At the HISS level, Cu2HgGeS2Te2 (space group C2) (+1% biaxial strain in the (010) plane) shows a calculated min. direct gap of 1.200 eV, a ΔE vs. the undeformed cell of 1.102 meV per atom and an average in-plane stress (tensile positive) of 0.740 GPa.